Calculated properties

DFT (r2SCAN) predicts that the 57Fe Mössbauer spectrum of SrMg2FeH8 (P-3m1) has a Fe isomer shift relative to α-Fe of -0.07 mm/s, a QS(Fe) of 0.05 mm/s, a principal EFG component V_zz at the Fe site of 0.33 ×10²¹ V/m² and an asymmetry parameter η of the Fe EFG tensor of 0.00.
r2SCAN+rVV10 predicts that Ag2BaSe2SiTe2 (C2) has a distance to the convex hull of 39 meV/atom, a cohesive energy per atom of 3.73 eV atom⁻¹, a mass per unit volume of 5.80 g cm⁻³ and a formation enthalpy with spin-orbit coupling of -0.755 eV atom⁻¹.